First-principles data

amorphous Al2SiO5, one triplet O2 molecule, at one cell's lowest site, centred 2.39 Å from the nearest atom of the undisturbed glass, closest contact O to O 2.55 Å, at rest
functional: r2SCAN+rVV10
remark: a learned potential made the glass; the search can miss sites where the gas takes an electron or reacts
highest harmonic frequency from the guest-only partial Hessian: 1590 cm⁻¹
rigid-host harmonic frequency ω of guest mode 2 (in descending order of frequency): 250 cm⁻¹
harmonic vibrational frequency of the guest's 3rd highest mode with the glass atoms frozen: 200 cm⁻¹
harmonic vibrational frequency of the guest's 4th highest mode with the glass atoms frozen: 200 cm⁻¹
harmonic vibrational frequency of the guest's 5th highest mode with the glass atoms frozen: 160 cm⁻¹
harmonic vibrational frequency of the guest's 6th highest mode with the glass atoms frozen: 100 cm⁻¹

organosilicate glass (SiCOH) with CH3/Si = 1 (Si$_{22}$C$_{22}$O$_{33}$H$_{66}$ model), one Xe atom, lowest-energy interstitial site of one cell, centre 2.68 Å from the nearest pristine host atom, shortest contact with the host Xe···H 3.07 Å, static configuration
functional: r2SCAN+rVV10
remark: the glass is a bond-switching model
highest harmonic frequency from the guest-only partial Hessian: 50 cm⁻¹
rigid-host harmonic frequency ω of guest mode 2 (in descending order of frequency): 40 cm⁻¹
harmonic vibrational frequency of the guest's 3rd highest mode with the glass atoms frozen: 30 cm⁻¹

porous methylated silica glass (SiCOH) containing two CH3 groups per three Si (modeled by Si$_{27}$C$_{18}$O$_{45}$H$_{54}$), one Cl2 molecule, lowest-energy interstitial site of one cell, centre 3.2 Å from the nearest pristine host atom, shortest contact with the host Cl···H 2.79 Å, static configuration
functional: r2SCAN+rVV10
remark: the glass is a bond-switching model; for the intact gas, which may also react with the glass
highest harmonic frequency from the guest-only partial Hessian: 540 cm⁻¹
rigid-host harmonic frequency ω of guest mode 2 (in descending order of frequency): 80 cm⁻¹
harmonic vibrational frequency of the guest's 3rd highest mode with the glass atoms frozen: 70 cm⁻¹
harmonic vibrational frequency of the guest's 4th highest mode with the glass atoms frozen: 50 cm⁻¹
harmonic vibrational frequency of the guest's 5th highest mode with the glass atoms frozen: 40 cm⁻¹
harmonic vibrational frequency of the guest's 6th highest mode with the glass atoms frozen: 40 cm⁻¹

non-crystalline SiO$_2$ of normal mass density from a bond-switching simulation, one CO molecule, lowest-energy interstitial site of one cell, centre 3.26 Å from the nearest pristine host atom, shortest contact with the host C···O 3.13 Å, static configuration
functional: r2SCAN+rVV10
remark: the glass is a bond-switching model
highest harmonic frequency from the guest-only partial Hessian: 2180 cm⁻¹
rigid-host harmonic frequency ω of guest mode 2 (in descending order of frequency): 150 cm⁻¹
harmonic vibrational frequency of the guest's 3rd highest mode with the glass atoms frozen: 100 cm⁻¹
harmonic vibrational frequency of the guest's 4th highest mode with the glass atoms frozen: 80 cm⁻¹
harmonic vibrational frequency of the guest's 5th highest mode with the glass atoms frozen: 60 cm⁻¹

amorphous-phase Al$_2$O$_3$, one Ar atom, lowest-energy interstitial site of one cell, centre 2.3 Å from the nearest pristine host atom, shortest contact with the host Ar···Al 2.47 Å, static configuration
functional: r2SCAN+rVV10
remark: a learned potential made the glass
highest harmonic frequency from the guest-only partial Hessian: 280 cm⁻¹
rigid-host harmonic frequency ω of guest mode 2 (in descending order of frequency): 210 cm⁻¹
harmonic vibrational frequency of the guest's 3rd highest mode with the glass atoms frozen: 120 cm⁻¹

Si$_{52}$N$_{56}$H$_{16}$ supercell representing Si-rich amorphous SiN:H with 13 at% H, one H2O molecule, lowest-energy interstitial site of one cell, centre 2.16 Å from the nearest pristine host atom, shortest contact with the host H···N 1.86 Å, static configuration
functional: r2SCAN+rVV10
remark: the glass is a bond-switching model; for the intact gas, which may also react with the glass
highest harmonic frequency from the guest-only partial Hessian: 3740 cm⁻¹
rigid-host harmonic frequency ω of guest mode 2 (in descending order of frequency): 3380 cm⁻¹
harmonic vibrational frequency of the guest's 3rd highest mode with the glass atoms frozen: 1610 cm⁻¹
harmonic vibrational frequency of the guest's 4th highest mode with the glass atoms frozen: 700 cm⁻¹
harmonic vibrational frequency of the guest's 5th highest mode with the glass atoms frozen: 490 cm⁻¹
harmonic vibrational frequency of the guest's 6th highest mode with the glass atoms frozen: 340 cm⁻¹

a-Si:H (10% H, H$_{12}$Si$_{108}$ cell), one HF molecule, lowest-energy interstitial site of one cell, centre 2.64 Å from the nearest pristine host atom, shortest contact with the host H···Si 2.40 Å, static configuration
functional: r2SCAN+rVV10
remark: a learned potential made the glass; for the intact gas, which may also react with the glass
highest harmonic frequency from the guest-only partial Hessian: 3410 cm⁻¹
rigid-host harmonic frequency ω of guest mode 2 (in descending order of frequency): 510 cm⁻¹
harmonic vibrational frequency of the guest's 3rd highest mode with the glass atoms frozen: 480 cm⁻¹
harmonic vibrational frequency of the guest's 4th highest mode with the glass atoms frozen: 120 cm⁻¹
harmonic vibrational frequency of the guest's 5th highest mode with the glass atoms frozen: 90 cm⁻¹
harmonic vibrational frequency of the guest's 6th highest mode with the glass atoms frozen: 90 cm⁻¹

SiO$_2$ (amorphous, Si:OH = 6:1, model formula Si$_{36}$O$_{75}$H$_6$), one HCl molecule, lowest-energy interstitial site of one cell, centre 3.33 Å from the nearest pristine host atom, shortest contact with the host H···O 2.00 Å, static configuration
functional: r2SCAN+rVV10
remark: the glass is a bond-switching model
highest harmonic frequency from the guest-only partial Hessian: 2670 cm⁻¹
rigid-host harmonic frequency ω of guest mode 2 (in descending order of frequency): 500 cm⁻¹
harmonic vibrational frequency of the guest's 3rd highest mode with the glass atoms frozen: 400 cm⁻¹
harmonic vibrational frequency of the guest's 4th highest mode with the glass atoms frozen: 80 cm⁻¹
harmonic vibrational frequency of the guest's 5th highest mode with the glass atoms frozen: 70 cm⁻¹
harmonic vibrational frequency of the guest's 6th highest mode with the glass atoms frozen: 40 cm⁻¹